Relaxed structures from a DFT study of S on O's site near the interface of amorphous HfO2 on monolayer WS2

They can include metastable forms and reference structures, such as a clean host or a free molecule. Learned potentials proposed many of the starting structures, and made any amorphous part.

A periodic cell (H16Hf92O191S65W32, charge +1, net moment 1 μB), relaxed in HSE06+D3(BJ):
396
Lattice="12.6809 10.9819 0 -12.6808 10.9819 0 0 0 19.6542" pbc="T T T"
S 1.288 1.387 1.525
S -3.462 4.122 1.526
S -0.29 4.124 1.524
S -5.065 6.878 1.512
S -1.88 6.867 1.502
S 1.294 6.876 1.519
S 4.434 6.889 1.546
S 7.618 6.876 1.509
S -9.8 9.634 1.52
S -6.65 9.631 1.542
S -3.47 9.643 1.537
S -0.283 9.634 1.502
S 2.879 9.636 1.525
S 6.029 9.633 1.539
S 9.21 9.641 1.526
S -8.237 12.372 1.534
S -5.063 12.368 1.521
S 1.287 12.367 1.535
S 4.442 12.372 1.533
S 7.612 12.371 1.513
S 10.8 12.378 1.535
S -6.65 15.109 1.523
S -3.457 15.099 1.53
S -0.29 15.101 1.529
S 2.864 15.106 1.548
S 6.029 15.111 1.523
S -1.878 17.843 1.499
S 1.293 17.852 1.515
S 4.437 17.873 1.547
S -0.284 20.611 1.49
S 2.865 4.128 1.553
S -1.875 12.375 1.551
W -1.866 8.701 3.044
W -1.867 19.682 3.036
W -0.297 0.459 3.065
W -1.879 3.225 3.084
W 1.281 3.209 3.093
W -6.644 5.964 3.072
W -3.476 5.963 3.057
W -0.293 5.962 3.063
W 2.867 5.963 3.09
W 6.038 5.964 3.068
W -8.229 8.715 3.088
W -5.067 8.702 3.068
W 1.291 8.706 3.062
W 4.452 8.716 3.088
W 7.615 8.703 3.061
W -0.291 11.442 3.083
W -9.819 11.455 3.085
W -6.647 11.457 3.083
W -3.48 11.463 3.08
W 2.865 11.456 3.091
W 6.033 11.458 3.081
W 9.198 11.463 3.065
W -8.225 14.198 3.088
W -5.059 14.2 3.067
W -1.875 14.207 3.094
W 1.284 14.192 3.098
W 4.455 14.198 3.087
W 7.62 14.202 3.064
W -3.474 16.946 3.056
W -0.293 16.942 3.065
W 2.868 16.942 3.085
W 1.29 19.687 3.055
S 1.261 1.366 4.62
S -3.477 4.142 4.62
S -0.298 4.15 4.629
S 2.877 4.132 4.645
S -5.055 6.878 4.615
S -1.892 6.877 4.595
S 1.284 6.882 4.625
S 4.465 6.879 4.628
S 7.627 6.881 4.61
S -9.823 9.619 4.629
S -6.637 9.623 4.639
S -3.462 9.596 4.58
S -0.289 9.598 4.601
S 2.863 9.618 4.633
S 6.047 9.624 4.635
S 9.22 9.6 4.571
S -8.232 12.367 4.638
S -5.067 12.378 4.631
S -1.893 12.36 4.633
S 1.274 12.355 4.639
S 4.454 12.37 4.64
S 7.618 12.377 4.623
S 10.781 12.359 4.617
S -6.634 15.123 4.621
S -3.478 15.127 4.622
S -0.294 15.133 4.638
S 2.879 15.116 4.644
S 6.046 15.121 4.622
S -1.892 17.862 4.592
S 1.286 17.864 4.62
S 4.459 17.86 4.631
S -0.292 20.584 4.59
H -3.635 10.087 6.696
H 9.002 10.111 6.688
H -1.381 7.402 6.946
H -1.34 18.414 6.927
H -3.595 14.314 7.047
O -10.281 12.897 7.131
H -3.709 3.42 7.176
O 2.496 12.984 7.244
O -0.665 2.57 7.267
O -0.748 10.614 7.295
O 11.884 10.675 7.287
O -0.539 7.471 7.405
O -3.498 10.755 7.371
O 9.134 10.783 7.361
O -0.585 13.53 7.363
H -6.347 16.407 7.423
O -0.486 18.526 7.355
O 6.721 6.306 7.537
Hf -1.91 12.143 7.547
Hf 10.689 12.176 7.543
H 6.313 16.412 7.46
O 1.56 4.755 7.643
O -5.961 6.301 7.587
O 3.605 6.644 7.574
O 1.649 15.737 7.62
O 3.647 17.623 7.679
O -3.64 13.768 7.845
O -7.327 14.881 7.798
O 5.343 14.866 7.816
O -8.37 9.823 7.856
O 4.307 9.778 7.853
O 8.909 13.811 7.94
O 1.91 9.74 8.002
O -10.769 9.803 8.008
Hf 1.027 2.809 8.215
Hf 3.612 4.773 8.211
O -1.585 16.03 8.208
Hf -9.576 11.517 8.344
Hf 3.092 11.476 8.341
O -7.497 12.096 8.272
O 5.169 12.067 8.287
Hf 3.629 15.733 8.319
O -1.641 4.923 8.422
Hf 1.079 13.833 8.36
Hf -0.03 20.286 8.417
O -5.113 8.98 8.516
O 7.562 8.991 8.488
Hf -0.02 9.254 8.465
Hf 0.082 5.815 8.597
Hf -6.062 13.569 8.623
Hf 0.183 16.829 8.552
Hf -9.419 8.248 8.663
Hf 3.247 8.207 8.653
Hf 6.582 13.574 8.693
Hf -6.693 10.218 8.873
Hf 5.975 10.216 8.867
O 1.288 7.482 9.108
O 1.312 18.518 9.086
Hf 7.238 7.059 9.228
O 1.015 1.17 9.332
Hf -5.477 7.044 9.293
O -5.163 11.659 9.254
O 7.492 11.656 9.278
O 1.091 12.09 9.33
O 2.953 3.16 9.396
O -3.565 6.422 9.448
O -1.972 8.835 9.448
Hf -3.567 10.059 9.422
Hf 9.1 10.065 9.423
O -3.524 17.434 9.363
O -1.97 19.843 9.418
O -2.193 11.69 9.451
O 10.443 11.729 9.451
O -5.053 15.35 9.451
Hf -2.944 15.406 9.455
O 5.302 8.03 9.569
O -7.373 8.11 9.601
O 2.988 14.206 9.607
O 7.463 15.386 9.607
Hf -3.104 4.39 9.666
O 0.597 15.271 9.888
O 0.676 4.202 10.032
O 3.6 5.544 10.107
O 3.732 16.538 10.21
O 3.195 11.113 10.345
O 0.474 9.663 10.411
O -9.535 11.198 10.354
O -0.484 17.529 10.438
O 0.439 20.685 10.379
O -0.534 6.514 10.455
O -6.602 13.566 10.513
O -1.523 14.173 10.531
O 5.952 13.514 10.56
O -1.573 3.223 10.658
O 3.075 8.241 10.784
O 5.818 10.516 10.81
O -6.896 10.612 10.798
O 3.063 19.293 10.78
O -4.232 8.548 10.886
O 8.458 8.524 10.854
Hf -2.458 18.329 10.929
O 6.539 6.16 11.034
Hf -2.48 7.364 10.967
O -4.05 13.635 11.025
O 8.555 13.636 11.034
Hf 2.462 3.97 11.148
O -6.191 6.233 11.121
Hf 0.89 7.868 11.234
Hf -11.546 11.486 11.207
Hf 1.21 11.479 11.22
Hf 0.878 18.915 11.2
Hf 4.626 6.909 11.27
Hf -8.06 7.005 11.33
O -3.773 10.939 11.332
O 8.876 10.92 11.336
Hf -2.313 12.557 11.325
O -2.438 16.3 11.302
O -2.491 5.359 11.444
Hf -5.53 12.041 11.444
Hf 10.299 12.55 11.35
Hf 7.095 12.033 11.459
Hf 2.967 14.98 11.482
Hf -5.48 15.16 11.466
Hf 6.84 15.139 11.602
Hf -0.472 15.659 11.625
Hf -0.589 4.711 11.748
Hf 4.059 10.141 11.887
Hf -8.644 10.233 11.891
O 1.388 5.548 11.991
O 1.519 16.414 11.978
O 1.715 2.313 12.116
O 1.827 13.276 12.113
O -1.045 19.231 12.132
O -0.663 0.75 12.22
O -1.021 8.213 12.162
O -0.603 11.748 12.215
S -7.847 14.854 12.235
O 4.899 15.219 12.332
O 5.211 8.509 12.498
O -7.463 8.633 12.521
O 2.114 10.234 12.531
O -10.603 10.265 12.521
Hf -4.406 9.301 12.803
Hf 8.269 9.277 12.777
O -3.401 7.409 13.037
O 4.591 11.588 13.044
O -5.73 13.411 13.032
O -3.4 18.366 13.01
O 1.526 18.875 13.049
O -4.502 4.683 13.088
O 3.828 6.393 13.123
O 1.591 7.874 13.076
O -8.125 11.647 13.088
O 6.884 13.402 13.069
O -4.377 15.669 13.109
O -5.54 10.878 13.199
O 7.152 10.855 13.212
O 3.78 17.538 13.169
O -2.834 12.699 13.305
O 9.813 12.693 13.327
O -0.376 3.609 13.437
O -0.353 14.572 13.355
O -2.707 9.838 13.541
O 9.953 9.823 13.548
O -0.507 6.154 13.731
O 2.796 15.023 13.7
O -0.487 17.141 13.665
O 2.724 4.09 13.786
Hf 1.768 6.059 14.037
Hf 1.802 17.064 14.006
Hf -1.629 7.963 14.099
Hf -1.623 18.93 14.071
Hf 1.336 2.62 14.207
O -6.648 5.977 14.242
Hf 11.175 11.345 14.17
Hf -1.476 11.361 14.156
Hf 1.345 13.586 14.151
O 6.024 5.882 14.294
Hf -4.104 13.997 14.345
Hf 8.547 14.009 14.33
Hf -4.616 6.3 14.447
Hf 5.022 7.681 14.357
Hf -7.64 7.772 14.364
O -5.483 8.331 14.43
O 7.17 8.281 14.401
Hf 1.625 9.448 14.42
Hf 1.617 20.442 14.41
O -0.41 9.602 14.54
Hf -6.761 11.892 14.483
Hf 5.917 11.883 14.466
Hf 4.651 15.471 14.481
Hf -4.61 17.264 14.461
O -0.42 20.578 14.546
Hf 4.588 4.485 14.705
O -10.955 11.537 14.713
O 1.726 11.524 14.691
O -9.113 9.107 14.871
O 3.579 9.057 14.856
O -2.67 6.207 15.197
O 4.809 13.496 15.155
Hf -1.09 15.779 15.189
O -2.665 17.17 15.169
Hf -1.121 4.798 15.277
O -7.88 13.466 15.273
O 0.957 15.546 15.33
O -0.233 1.762 15.39
O 0.927 4.577 15.42
O 1.297 7.535 15.415
O -0.217 12.76 15.357
O 1.368 18.523 15.391
O -2.487 3.28 15.509
O -2.459 14.266 15.487
O 3.443 16.816 15.505
O -4.846 4.552 15.558
O 3.432 5.939 15.564
O -5.147 12.787 15.584
O 7.534 12.782 15.574
O -4.848 15.513 15.583
O -6.961 10.319 15.685
O 5.716 10.32 15.697
O -2.473 11.538 15.825
O 10.187 11.521 15.842
O -2.7 8.724 15.91
O 9.972 8.709 15.906
O 2.286 13.581 16.119
O 2.267 2.601 16.175
O -7.432 7.826 16.396
O 5.261 7.821 16.386
O -0.671 17.514 16.446
O -4.825 6.962 16.527
O 7.869 6.954 16.521
O -0.696 6.497 16.563
Hf -5.609 8.921 16.628
Hf 7.066 8.911 16.601
O 5.301 15.501 16.626
O -11.026 9.67 16.666
O 1.671 9.674 16.658
Hf 1.312 11.712 16.731
O -7.413 15.519 16.71
Hf -11.401 11.7 16.755
Hf -8.788 9.497 16.884
Hf 3.912 9.508 16.864
Hf -1.454 2.076 17.083
Hf -1.426 13.081 17.056
Hf 4.253 13.443 17.119
Hf -2.475 18.101 17.145
O -0.857 4.055 17.242
Hf -2.502 7.139 17.173
O -4.584 10.54 17.181
O 8.085 10.517 17.195
Hf -8.458 13.382 17.22
O -0.824 15.069 17.176
Hf 0.834 7.729 17.299
O 3.362 11.518 17.312
Hf 1.248 14.968 17.304
Hf 0.847 18.702 17.268
Hf 1.223 3.979 17.375
Hf -5.463 5.08 17.374
Hf -2.398 10.204 17.371
Hf 10.265 10.179 17.384
O -0.588 11.126 17.421
O 12.074 11.101 17.441
O -9.351 11.502 17.381
Hf -5.455 16.077 17.395
Hf 7.754 12.537 17.543
Hf 3.815 16.962 17.478
Hf 3.791 6.006 17.56
Hf -4.918 12.548 17.557
O 3.071 18.891 17.835
O 1.648 5.927 17.93
O 3.07 7.929 17.852
O 1.653 16.899 17.873
O -1.049 8.494 17.968
O -6.86 12.525 18.005
O 5.812 12.562 17.955
O 0.578 13.201 18.025
O -1.035 19.43 17.962
O 0.557 2.194 18.063
O 3.245 3.986 18.12
O 3.265 14.976 18.068
O 5.659 9.447 18.166
O -7.03 9.491 18.165
O 9.747 12.241 18.227
O -2.918 12.279 18.206
O -4.874 14.43 18.2
O 7.839 14.421 18.168
O -3.508 5.672 18.273
O -3.688 8.549 18.299
O 9.025 8.519 18.302
O -3.493 16.643 18.26
H 5.842 10.313 18.547
H -6.863 10.382 18.501
O -7.006 6.081 18.551
O 5.688 6.133 18.573
H -3.127 4.89 18.678
H -3.119 15.868 18.685
H -6.846 6.828 19.131
H 5.864 6.924 19.087
H 8.936 8.398 19.248
H -3.794 8.462 19.248

A periodic cell (H16Hf92O191S65W32), relaxed in HSE06+D3(BJ):
396
Lattice="12.6809 10.9819 0 -12.6808 10.9819 0 0 0 19.6542" pbc="T T T"
S 1.287 1.378 1.527
S -3.461 4.112 1.523
S -0.289 4.114 1.526
S -5.065 6.868 1.51
S -1.878 6.856 1.502
S 1.295 6.866 1.525
S 7.617 6.867 1.51
S -9.802 9.625 1.521
S -6.651 9.621 1.54
S -3.469 9.634 1.536
S -0.281 9.623 1.503
S 2.878 9.625 1.529
S 6.028 9.62 1.541
S 9.209 9.63 1.529
S -8.237 12.363 1.535
S -5.065 12.358 1.521
S -1.876 12.364 1.549
S 1.287 12.357 1.536
S 4.442 12.361 1.534
S 7.611 12.36 1.514
S 10.801 12.368 1.536
S -6.652 15.099 1.524
S -3.459 15.09 1.529
S -0.291 15.092 1.529
S 2.863 15.096 1.548
S 6.027 15.101 1.521
S -1.879 17.834 1.5
S 1.292 17.842 1.516
S 4.436 17.862 1.546
S -0.285 20.601 1.492
S 2.865 4.119 1.558
S 4.432 6.88 1.55
W -1.866 8.691 3.044
W -1.867 19.672 3.038
W -0.297 0.45 3.067
W -1.879 3.216 3.084
W 1.281 3.2 3.096
W -6.644 5.954 3.07
W -3.476 5.954 3.055
W -0.293 5.952 3.067
W 2.867 5.954 3.095
W 6.038 5.954 3.069
W -8.23 8.705 3.088
W -5.067 8.692 3.066
W 1.291 8.696 3.068
W 4.452 8.706 3.092
W 7.615 8.693 3.064
W -9.819 11.446 3.086
W -6.648 11.447 3.084
W -0.292 11.432 3.083
W 2.865 11.446 3.093
W 6.033 11.448 3.082
W -3.48 11.453 3.079
W 9.199 11.454 3.067
W -8.226 14.188 3.091
W -5.06 14.19 3.067
W -1.876 14.197 3.092
W 1.283 14.182 3.098
W 4.454 14.188 3.087
W 7.62 14.192 3.062
W -3.475 16.935 3.055
W -0.294 16.931 3.065
W 2.867 16.932 3.086
W 1.289 19.677 3.056
S 1.261 1.357 4.624
S -3.478 4.132 4.618
S -0.3 4.139 4.631
S 2.877 4.122 4.649
S -5.055 6.867 4.613
S -1.894 6.867 4.596
S 1.283 6.872 4.631
S 4.467 6.87 4.631
S 7.627 6.869 4.612
S -9.823 9.608 4.63
S -6.637 9.612 4.638
S -3.463 9.585 4.577
S -0.292 9.589 4.603
S 2.863 9.61 4.638
S 6.047 9.615 4.638
S 9.22 9.591 4.574
S 1.273 12.346 4.639
S -8.232 12.356 4.64
S -5.067 12.368 4.631
S -1.893 12.351 4.632
S 4.454 12.36 4.641
S 7.617 12.369 4.623
S 10.781 12.35 4.618
S -6.633 15.113 4.623
S -3.478 15.117 4.621
S -0.295 15.122 4.637
S 2.878 15.105 4.644
S 6.046 15.111 4.621
S 4.46 17.849 4.63
S -1.893 17.85 4.593
S 1.285 17.854 4.622
S -0.292 20.574 4.592
H -3.6 10.067 6.686
H 9.013 10.108 6.69
H -1.398 7.409 6.981
H -1.372 18.395 6.954
O -10.277 12.911 7.141
H -3.566 14.315 7.055
H -3.702 3.414 7.172
O 2.488 12.942 7.246
O -0.658 2.567 7.277
O -0.726 10.61 7.302
O 11.876 10.665 7.28
O -0.539 7.472 7.407
O -3.475 10.74 7.358
O 9.131 10.785 7.36
O -0.572 13.521 7.358
H -6.362 16.405 7.434
O -0.506 18.507 7.356
O 6.705 6.307 7.536
O 3.588 6.653 7.497
H 6.303 16.395 7.455
O 1.541 4.758 7.62
O -5.977 6.288 7.572
Hf -1.897 12.134 7.556
Hf 10.694 12.175 7.551
O 1.643 15.719 7.616
O 3.631 17.618 7.659
O -8.382 9.806 7.838
O -3.626 13.756 7.843
O -7.343 14.884 7.784
O 5.327 14.854 7.801
O 4.305 9.728 7.883
O 8.913 13.803 7.933
O 1.922 9.698 8.024
O -10.781 9.792 7.993
Hf 1.032 2.821 8.237
Hf 3.595 4.792 8.18
O -7.504 12.076 8.234
O -1.597 16.008 8.226
Hf 3.08 11.425 8.342
Hf -9.583 11.503 8.327
O 5.16 12.042 8.272
Hf 3.62 15.731 8.311
O -1.654 4.929 8.415
Hf 1.09 13.81 8.364
Hf -0.043 20.274 8.414
O -5.119 8.965 8.494
O 7.552 8.988 8.492
Hf -0.009 9.245 8.478
Hf 0.08 5.812 8.602
Hf -6.07 13.561 8.591
Hf 0.169 16.809 8.553
Hf 3.274 8.13 8.705
Hf -9.432 8.238 8.653
Hf 6.565 13.558 8.684
Hf -6.698 10.209 8.85
Hf 5.968 10.203 8.873
O 1.289 7.465 9.123
O 1.298 18.509 9.077
Hf 7.215 7.052 9.239
O -5.16 11.631 9.22
O 1.008 1.162 9.322
Hf -5.491 7.039 9.277
O 7.485 11.658 9.273
O 1.089 12.074 9.342
O 2.948 3.2 9.408
O -3.584 6.417 9.439
O -1.983 8.827 9.439
Hf -3.577 10.053 9.412
Hf 9.093 10.063 9.423
O -5.072 15.349 9.433
O -3.533 17.427 9.37
O -1.978 19.839 9.409
O -2.19 11.679 9.453
O 10.444 11.725 9.454
Hf -2.97 15.396 9.476
O 5.281 7.983 9.606
O -7.386 8.099 9.586
O 2.988 14.204 9.601
O 7.449 15.375 9.592
Hf -3.113 4.39 9.657
O 0.607 15.262 9.896
O 0.668 4.228 10.028
O 3.535 5.662 10.006
O 3.71 16.544 10.196
O 3.19 11.086 10.345
O -9.546 11.198 10.335
O 0.471 9.655 10.425
O -0.496 17.523 10.432
O 0.432 20.684 10.371
O -0.556 6.523 10.455
O -6.588 13.53 10.454
O 5.936 13.51 10.55
O -1.521 14.168 10.535
O -1.579 3.224 10.645
O 5.814 10.519 10.81
O -6.91 10.607 10.771
O 3.051 19.29 10.77
O 3.069 8.212 10.87
O -4.251 8.548 10.872
O 8.461 8.535 10.851
Hf -2.474 18.322 10.928
O 6.585 6.185 11.043
Hf -2.497 7.363 10.961
O -4.048 13.637 11.006
O 8.544 13.642 11.035
O -6.206 6.227 11.107
Hf 2.495 4.003 11.178
Hf 0.885 7.853 11.245
Hf -11.554 11.497 11.199
Hf 1.209 11.466 11.238
Hf 0.865 18.913 11.193
Hf -8.074 7.003 11.322
O -3.782 10.937 11.323
O 8.869 10.929 11.33
Hf -2.322 12.554 11.324
Hf 10.29 12.557 11.348
O -2.442 16.295 11.316
O -2.503 5.354 11.435
Hf 4.621 6.796 11.368
Hf -5.542 12.046 11.413
Hf -5.537 15.145 11.448
Hf 7.087 12.035 11.455
Hf 2.94 14.986 11.471
Hf 6.823 15.138 11.589
Hf -0.483 15.657 11.622
Hf -0.591 4.719 11.732
Hf 4.053 10.079 11.863
Hf -8.651 10.236 11.872
O 1.393 5.595 11.986
O 1.504 16.428 11.976
O 1.691 2.333 12.092
O 1.814 13.281 12.114
O -1.054 19.229 12.126
O -0.673 0.752 12.215
S 4.803 4.19 12.165
O -1.064 8.229 12.154
O -0.607 11.746 12.226
O 4.877 15.225 12.318
O 5.284 8.498 12.472
O -7.477 8.63 12.505
O -10.612 10.27 12.506
O 2.122 10.244 12.553
Hf -4.421 9.312 12.789
Hf 8.256 9.283 12.775
O -3.424 7.415 13.03
O 4.58 11.53 13.047
O -5.724 13.39 13.018
O -3.411 18.371 13.003
O 1.514 18.885 13.043
O -4.524 4.69 13.08
O 1.458 7.917 13.117
O -8.157 11.65 13.071
O 6.857 13.411 13.059
O -4.43 15.682 13.097
O -5.58 10.865 13.169
O 7.16 10.877 13.212
O 3.764 17.542 13.162
O 3.725 6.613 13.299
O -2.841 12.712 13.302
O 9.801 12.701 13.324
O -0.4 3.618 13.422
O -0.366 14.582 13.359
O 9.946 9.828 13.54
O -2.73 9.854 13.546
O -0.541 6.164 13.727
O 2.776 15.033 13.696
O -0.498 17.151 13.669
O 2.677 4.117 13.75
Hf 1.784 17.075 14.002
Hf 1.748 6.099 14.061
Hf -1.643 7.978 14.087
Hf -1.639 18.939 14.066
Hf 1.315 2.646 14.188
O -6.667 5.985 14.235
Hf -1.495 11.373 14.162
Hf 11.165 11.352 14.165
Hf 1.326 13.596 14.154
O 5.988 5.977 14.334
Hf -4.129 14.012 14.321
Hf 8.527 14.015 14.319
Hf -4.634 6.311 14.438
Hf -7.656 7.781 14.352
Hf 5.047 7.803 14.373
O -5.502 8.34 14.418
O 7.209 8.326 14.431
Hf 1.601 9.47 14.439
Hf -6.779 11.926 14.441
Hf 1.604 20.457 14.396
Hf 5.892 11.876 14.453
Hf 4.633 15.478 14.468
Hf -4.636 17.276 14.452
O -0.431 20.585 14.541
Hf 4.545 4.544 14.65
O -0.439 9.617 14.567
O 1.696 11.543 14.703
O -10.976 11.552 14.694
O -9.125 9.122 14.856
O 3.553 9.109 14.891
O 4.788 13.501 15.144
O -2.695 6.225 15.196
O -7.896 13.518 15.211
Hf -1.11 15.79 15.188
O -2.684 17.184 15.166
Hf -1.149 4.812 15.268
O 0.94 15.559 15.332
O -0.25 1.775 15.379
O 0.886 4.583 15.41
O -0.239 12.78 15.365
O 1.357 18.538 15.385
O -2.51 3.289 15.502
O 1.304 7.556 15.452
O -2.482 14.283 15.481
O 3.427 16.826 15.498
O -4.863 4.561 15.551
O 3.323 5.826 15.65
O -5.164 12.802 15.568
O 7.516 12.791 15.564
O -4.871 15.528 15.566
O -6.968 10.348 15.666
O 5.719 10.298 15.672
O 10.175 11.53 15.838
O -2.496 11.556 15.83
O -2.736 8.744 15.915
O 9.966 8.724 15.909
O 2.269 13.597 16.123
O 2.254 2.623 16.154
O -7.446 7.847 16.383
O 5.238 7.842 16.42
O -0.686 17.531 16.443
O -4.85 6.976 16.519
O 7.856 6.964 16.528
O -0.717 6.517 16.557
Hf -5.624 8.946 16.602
Hf 7.059 8.924 16.626
O 5.283 15.509 16.619
O -11.037 9.689 16.654
O 1.644 9.693 16.697
Hf -11.406 11.721 16.736
Hf 1.29 11.729 16.745
O -7.425 15.518 16.71
Hf -8.798 9.524 16.864
Hf 3.882 9.509 16.899
Hf -1.464 2.09 17.073
Hf -1.453 13.1 17.056
Hf 4.237 13.457 17.111
Hf -2.493 18.111 17.141
O -0.881 4.07 17.239
Hf -2.525 7.157 17.167
O 8.076 10.537 17.205
O -4.603 10.556 17.189
Hf -8.463 13.43 17.171
O -0.844 15.087 17.177
Hf 0.813 7.736 17.324
O -9.355 11.527 17.343
O 3.344 11.537 17.321
Hf 1.23 14.985 17.304
Hf 0.833 18.722 17.259
Hf 1.204 3.999 17.359
Hf -5.484 5.096 17.362
Hf -2.421 10.22 17.375
Hf 10.258 10.191 17.378
O -0.613 11.148 17.433
O 12.065 11.115 17.436
Hf -5.479 16.084 17.38
Hf -4.94 12.567 17.537
Hf 7.745 12.556 17.529
Hf 3.796 16.981 17.467
Hf 3.766 5.987 17.585
O 3.058 18.912 17.821
O 3.044 7.928 17.878
O 5.8 12.566 17.94
O 1.638 16.919 17.87
O 0.545 2.211 18.047
O 1.607 5.929 17.973
O -1.075 8.509 17.975
O -6.881 12.556 17.978
O 0.56 13.223 18.034
O -1.05 19.443 17.965
O 3.222 3.981 18.135
O 3.25 14.994 18.065
O -7.046 9.511 18.15
O 5.637 9.516 18.175
O -2.942 12.297 18.209
O 9.736 12.268 18.222
O -4.878 14.444 18.19
O 7.811 14.438 18.169
O -3.529 5.686 18.266
O 9.002 8.532 18.298
O -3.708 8.559 18.303
O -3.506 16.656 18.262
O -7.025 6.104 18.542
H -6.876 10.402 18.482
H 5.809 10.41 18.498
O 5.68 6.123 18.584
H -3.145 4.897 18.656
H -3.134 15.87 18.668
H -6.861 6.88 19.081
H 5.859 6.903 19.113
H 8.914 8.409 19.244
H -3.814 8.46 19.25
